[MACE-MPA-0 (machine-learned potential)] CoNiSi (space group Pnma): shear modulus (VRH average) = 85.78 GPa, Young's modulus (Voigt–Reuss–Hill average) = 226.6 GPa, Poisson's ratio from the Hill-averaged bulk and shear moduli = 0.321, longitudinal sound speed in the polycrystalline material = 6.563 km/s, isotropic aggregate V_S = 3.370 km/s, Debye temperature from elastic constants = 510.3 K
[r2SCAN+D3(BJ)-ATM] strontium palladium oxide (Sr2PdO4) (space group Pbam), (010) face, 14.6 Å film: CBM depth below vacuum = 3.1 eV
[HISS] Sc3CoAl3Sn2 intermetallic (space group P31m): average DOS within approximately ±0.4 eV of the Fermi level = 0.281 states/eV per atom
[HSE06] InAu2SnBi (space group C2/m), (001) surface, 8.1 Å film: calculated band-gap energy = 0.0 eV
[PBEsol] Ti4SiC2Sb (11-20) (space group P-6m2), 6.2 Å film: calculated band-gap energy = 0.0 eV
[r²SCAN] gadolinium ruthenium boride (GdRu2B2) (space group Fddd), (010) face, 8.9 Å film: net magnetic moment μ = 1.4 μ_B/atom
[HSE06] In3AlN3P (space group P3m1), (11-20) surface, 3.5 Å film (remark: doubtful: it includes the strain energy of another functional's geometry): surface energy γ = 0.5 J m-2
[r²SCAN] CuInSn intermetallic (space group P4/nmm), (100) face, 11.2 Å film: calculated band-gap energy = 0.0 eV
[HSE12s] SrMo6Se8 (space group R-3), Cl substituting for Se (3-fold site), 1 in 16: average DOS within approximately ±0.4 eV of the Fermi level = 0.293 states/eV per atom
[PBEsol] Ge (space group R-3m): single-crystal elastic constant C11 = 114.2 GPa, single-crystal elastic constant C12 = 40.43 GPa, single-crystal elastic constant C13 = 75.89 GPa, single-crystal elastic constant C33 = 81.51 GPa, single-crystal elastic constant C44 = 12.73 GPa
[EV93] Ba2CuP2O8, slab cut parallel to the (001) plane, about 13 Å thick, with S for the outermost O: largest local magnetic moment (spin contribution) = 0.574 Bohr magnetons
[MACE-MPA-0 (machine-learned potential)] bismuth aluminum fluoride (BiAlF6) (space group R-3), Hf replacing Bi, 1 in 4 (remark: doubtful: it relaxed to a cell whose proportions differ from the given one's by over 8%): substitution energy = -5.1 eV
[PBEsol] beryllium zinc selenide (BeZnSe2) (space group P-4m2), Cl replacing Se, 1 in 16: calculated max. energy gap near E_F = 2.162 eV, calculated E_LUMO − E_HOMO = 0.000 eV
[SCAN+rVV10] Cs2AgFeCl6 (space group Fm-3m), neutral Cl vacancy, 40-atom cell (remark: not the ground state): M_tot per cell = 19 Bohr magnetons
[AM05] PtCd4 intermetallic (space group I4/m): average DOS within approximately ±0.4 eV of the Fermi level = 0.263 states/eV per atom
[LDA] MnNi2Al3 intermetallic (space group P4/mmm): average DOS within approximately ±0.2 eV of the Fermi level = 0.458 states/eV per atom, spin polarization ratio near the Fermi energy = -13.95 %, largest local magnetic moment (spin contribution) = 2.281 Bohr magnetons
[HSE06] K2CuIrH6 (space group P-3m1), (11-20) surface, 8.4 Å film: calculated minimum direct energy gap = 2.608 eV
[r²SCAN] tantalum selenide (Ta2Se3) (space group P21/m), (110) face, 11.9 Å film (remark: doubtful: the gap is so narrow that the bands may be crossed or inverted): calculated minimum direct energy gap = 0.124 eV
[PET-OMat-S (machine-learned potential)] iron niobium germanide (FeNbGe2) (space group P4/nmm): shear modulus (VRH average) = 53.80 GPa, Young's modulus (Voigt–Reuss–Hill average) = 142.0 GPa, single-crystal elastic constant C11 = 178.0 GPa, single-crystal elastic constant C12 = 149.1 GPa, single-crystal elastic constant C13 = 87.24 GPa, single-crystal elastic constant C33 = 187.8 GPa
[HSE06] titanium bismuth aluminum oxide (TiBiAl2O6) (space group R3), Zr replacing Ti, 1 in 4: average DOS within approximately ±0.4 eV of the Fermi level = 0.008 states/eV per atom, M_tot per cell = 4 Bohr magnetons, largest local magnetic moment (spin contribution) = 0.784 Bohr magnetons
[PBEsol] MnCu2Ga intermetallic (space group Fm-3m), (110) face, 4.1 Å film: net magnetic moment μ = 1.1 μ_B/atom
[r2SCAN+D4] CdZn7S5Se3 (space group P3m1): calculated max. energy gap near E_F = 1.848 eV, calculated E_LUMO − E_HOMO = 1.848 eV
[r²SCAN] zinc vanadium aluminum oxide (ZnVAlO4) (space group Imma), Ti replacing vanadium, 1 in 4: average DOS within approximately ±0.4 eV of the Fermi level = 0.177 states/eV per atom, spin polarization ratio near the Fermi energy = 98.59 %, M_tot per cell = 7 Bohr magnetons, largest local magnetic moment (spin contribution) = 1.853 Bohr magnetons
[LDA] cesium platinum fluoride (Cs2PtF6) (space group P-3m1), (11-20) face, 6.2 Å film: surface energy γ = 0.5 J m-2